In3GaP3As [Amm2], Ti substituting for Ga, 1 in 4 | HSE06 hybrid DFT (remark: doubtful) | calculated largest spacing between adjacent energy levels near the Fermi level: 1.490 eV
CdZnSeTe [Pmn21], Cu substituting for Zn, 1 in 8 | HSE06 hybrid DFT | calculated largest spacing between adjacent energy levels near the Fermi level: 1.234 eV | calculated electronic gap between occupied and empty levels: 0.000 eV